{"compound": "wurtzite GaN", "space_group": "P63mc", "method": "DFT (r2SCAN)", "radial distance R of the 4 nearest N atoms from Ga [Å]": 1.95, "longitudinal force constant ΦL(Ga–N) for the 4 N atoms nearest to Ga [eV/Å²]": 8.2}
{"compound": "InN", "system": "gallium atom occupying an indium lattice site (Ga_In), neutral charge state", "method": "hybrid DFT (HSE06)", "minimum gallium–nitrogen separation r_min [Å]": 1.99, "Ga–N stretching force constant for the nearest N atom [eV/Å²]": 5.6, "d(Ga–N) for the 2nd–4th nearest N atoms [Å]": 2.00, "radial force constant kr between Ga and each of the 2nd to 4th closest neighbouring N atoms [eV/Å²]": 5.1}